HCOOH* → COOH* + H* on Ru(0001) precovered with 5.9 CH3/nm², 1.02 nm² cell; optB88-vdW//rev-vdW-DF2 (remark: the same calculation in rev-vdW-DF2 missed its lab check on clean surfaces' barriers; any barrier to entering the layer is left out); energy of the transition state relative to the gas-phase reactant: -0.39 eV
reaction Co(tmeda)Cl2* → Co(tmeda)Cl* + Cl* on Co/Si-terminated CoSi(100) precovered with 14.1 Si per nm², 1.56 nm² cell, tmeda: tetramethylethylenediamine; rev-vdW-DF2 (remark: this method missed its lab check on clean surfaces' barriers; the surface itself rearranges); energy of the transition state relative to the gas-phase reactant: -2.16 eV